Calculated properties

Ba6Ag2O (P21/c) by DFT (r2SCAN) -> shear modulus 7.4 GPa, Young's modulus 19.4 GPa, Poisson ratio 0.31, density 4.82 g/cm³, hydrostatic bulk modulus 17.3 GPa, universal anisotropy index 0.65
hexagonal V3Sb2S6 (P63/mcm, hexagonal) by DFT (r2SCAN) -> shear modulus 28.5 GPa, Young's modulus 72.7 GPa, Poisson ratio 0.28, density 4.40 g/cm³, hydrostatic bulk modulus 53.7 GPa, universal anisotropy index 3.9